Calculated properties

A-La2O3, vacancy–zirconium complex (VO–ZrLa), charge -2, spin 3/2, on the O site with 4 La at a mean 2.39 Å, about C3v symmetry, nucleus: O with 1 Zr at 2.06 Å and 3 La at 2.41 to 2.61 Å, 2.61 Å from the atom with the most spin, mean of 3 alike; r2SCAN on HSE06 geometries (remark: in a test radical the isotropic part was over 25% off the all-electron value); isotropic ¹⁷O hyperfine constant A_iso -3.48 MHz; anisotropic ¹⁷O hyperfine coupling constant b (A∥ = a + 2b) 1.27 MHz
m-HfO2, tungsten–strontium complex (WHf–SrHf), charge -2, spin 1, about C1 symmetry, nucleus: O with 1 W at 1.97 Å, 1 Hf at 2.00 Å and 1 Sr at 2.43 Å, 1.97 Å from the atom with the most spin; HSE06; isotropic ¹⁷O hyperfine constant A_iso 0.96 MHz; anisotropic ¹⁷O hyperfine coupling constant b (A∥ = a + 2b) -2.80 MHz; eQV_zz/h at the ¹⁷O nucleus -3.06 MHz; EFG asymmetry (Vxx − Vyy)/Vzz 0.58; spin-up minus spin-down electron count in the atom's Voronoi cell 0.070 electrons; integrated p spin density inside the atomic PAW sphere 0.019 electrons
α-quartz GeO2, phosphorus–hafnium complex (PGe–HfGe), charge 0, spin 1/2, about C1 symmetry, nucleus: O with 2 Ge at 1.73 to 1.79 Å, 1.79 Å from the atom with the most spin, the higher in isotropic coupling's size of 2 such; HSE06 (remark: this charge is never the stable one); isotropic ¹⁷O hyperfine constant A_iso -128 MHz; anisotropic ¹⁷O hyperfine coupling constant b (A∥ = a + 2b) -11.4 MHz; eQV_zz/h at the ¹⁷O nucleus -7.87 MHz; EFG asymmetry (Vxx − Vyy)/Vzz 0.46; spin-up minus spin-down electron count in the atom's Voronoi cell 0.080 electrons; s-orbital spin population in the atom's PAW sphere 0.014 electrons
beta-Ga2O3 [C2/m], magnesium–indium complex (MgGa–InGa), charge 0, spin 1/2, on the Ga site with 6 O at a mean 2.00 Å and the Ga site with 6 O at a mean 2.00 Å, about C1 symmetry, nucleus: O with 3 Ga at 1.84 to 1.96 Å, 3.05 Å from the atom with the most spin; r2SCAN on HSE06 geometries (remark: in a test radical the isotropic part was over 25% off the all-electron value); isotropic ¹⁷O hyperfine constant A_iso -6.19 MHz; anisotropic ¹⁷O hyperfine coupling constant b (A∥ = a + 2b) -6.26 MHz
corundum (Al2O3), hafnium–germanium complex (HfAl–GeAl), charge +1, spin 1/2, about C3 symmetry, nucleus: O with 2 Al at 1.83 Å and 1 Hf at 2.06 Å, 2.34 Å from the atom with the most spin, mean of 3 alike; PBEsol on HSE06 geometries (remark: this charge is never the stable one); isotropic ¹⁷O hyperfine constant A_iso -64.3 MHz; anisotropic ¹⁷O hyperfine coupling constant b (A∥ = a + 2b) -17.5 MHz; eQV_zz/h at the ¹⁷O nucleus -2.26 MHz; spin-up minus spin-down electron count in the atom's Voronoi cell 0.113 electrons
zircon (ZrSiO4), nitrogen–nitrogen complex (NO–NO), charge -1, spin 1/2, about C1 symmetry, nucleus: O with 1 Si at 1.63 Å and 2 Zr at 2.13 to 2.26 Å, 2.81 Å from the atom with the most spin; DD-PBE0 on HSE06 geometries (remark: this charge is never the stable one); isotropic ¹⁷O hyperfine constant A_iso -3.46 MHz; anisotropic ¹⁷O hyperfine coupling constant b (A∥ = a + 2b) -2.74 MHz; spin-up minus spin-down electron count in the atom's Voronoi cell 0.014 electrons
anatase TiO2 [I41/amd], manganese-for-titanium substitution (MnTi), charge +1, spin 2, about Cs symmetry, nucleus: O with 1 Mn at 1.90 Å and 2 Ti at 1.94 to 1.99 Å, 1.9 Å from the atom with the most spin; PBEsol on HSE06 geometries (remark: a lower, rearranged state exists; a state with opposed spins is lower; the ground state is unsure; not a gapped ground state in this method); isotropic ¹⁷O hyperfine constant A_iso 0.19 MHz; anisotropic ¹⁷O hyperfine coupling constant b (A∥ = a + 2b) -2.69 MHz; eQV_zz/h at the ¹⁷O nucleus 2.15 MHz; spin-up minus spin-down electron count in the atom's Voronoi cell 0.044 electrons
MgO [Fm-3m], boron–boron complex (BMg–BMg), charge +1, spin 1/2, about C2 symmetry, nucleus: O with 6 Mg at 2.01 to 2.15 Å, 4.04 Å from the atom with the most spin, mean of 2 alike; HSE06 (remark: this charge is never the stable one); isotropic ¹⁷O hyperfine constant A_iso -1.30 MHz; anisotropic ¹⁷O hyperfine coupling constant b (A∥ = a + 2b) -0.37 MHz; eQV_zz/h at the ¹⁷O nucleus -0.33 MHz; EFG asymmetry (Vxx − Vyy)/Vzz 0.37; spin-up minus spin-down electron count in the atom's Voronoi cell 0.002 electrons; integrated p spin density inside the atomic PAW sphere 0.001 electrons
alpha-quartz SiO2 [P3221], N on O's site next to S on O's site, charge 0, spin 1/2, about C1 symmetry, nucleus: O with 2 Si at 1.61 to 1.62 Å, 3.12 Å from the atom with the most spin; PBEsol on HSE06 geometries; isotropic ¹⁷O hyperfine constant A_iso -2.57 MHz; anisotropic ¹⁷O hyperfine coupling constant b (A∥ = a + 2b) -1.14 MHz; eQV_zz/h at the ¹⁷O nucleus -5.20 MHz; spin-up minus spin-down electron count in the atom's Voronoi cell 0.008 electrons
ordered Hf0.5Zr0.5O2 [Pc], strontium–carbon complex (SrHf–CO), polar orthorhombic phase, Hf and Zr in alternate (001) planes, charge -1, spin 1/2, on the O site with 2 Hf and 1 Zr at a mean 2.11 Å, about C1 symmetry, nucleus: O with 2 Zr at 2.05 to 2.18 Å and 1 Hf at 2.12 Å, 2.83 Å from the atom with the most spin; HSE06; isotropic ¹⁷O hyperfine constant A_iso -12.9 MHz; anisotropic ¹⁷O hyperfine coupling constant b (A∥ = a + 2b) -3.64 MHz; eQV_zz/h at the ¹⁷O nucleus 2.03 MHz; EFG asymmetry (Vxx − Vyy)/Vzz 0.29; spin-up minus spin-down electron count in the atom's Voronoi cell 0.026 electrons; s-orbital spin population in the atom's PAW sphere 0.002 electrons
baddeleyite (ZrO2), scandium-for-zirconium substitution (ScZr), charge 0, spin 1/2, about C1 symmetry, nucleus: O with 3 Zr at 2.05 to 2.21 Å, 2.7 Å from the atom with the most spin; HSE06 (remark: a lower, rearranged state exists); isotropic ¹⁷O hyperfine constant A_iso -11.0 MHz; anisotropic ¹⁷O hyperfine coupling constant b (A∥ = a + 2b) -9.81 MHz; eQV_zz/h at the ¹⁷O nucleus -1.44 MHz; EFG asymmetry (Vxx − Vyy)/Vzz 0.80; spin-up minus spin-down electron count in the atom's Voronoi cell 0.056 electrons; s-orbital spin population in the atom's PAW sphere 0.002 electrons
c-In2O3, fluorine–zinc complex (F_i–Zn_In), charge -1, spin 1/2, on the In site with 6 O at a mean 2.18 Å, about C1 symmetry, nucleus: O with 3 In at 2.11 to 2.17 Å and 1 Zn at 2.28 Å, 2.63 Å from the atom with the most spin; PBEsol on HSE06 geometries; isotropic ¹⁷O hyperfine constant A_iso -16.5 MHz; anisotropic ¹⁷O hyperfine coupling constant b (A∥ = a + 2b) -23.1 MHz; spin-up minus spin-down electron count in the atom's Voronoi cell 0.147 electrons
wurtzite AlN [P63mc], Ge on Al's site next to O on N's site, charge +1, spin 1/2, about Cs symmetry, nucleus: O with 3 Al at 1.83 to 1.84 Å, part of the defect, 2.48 Å from the atom with the most spin; DD-PBE0 on HSE06 geometries (remark: this charge is never the stable one); isotropic ¹⁷O hyperfine constant A_iso -152 MHz; anisotropic ¹⁷O hyperfine coupling constant b (A∥ = a + 2b) -23.3 MHz; eQV_zz/h at the ¹⁷O nucleus 2.49 MHz; spin-up minus spin-down electron count in the atom's Voronoi cell 0.165 electrons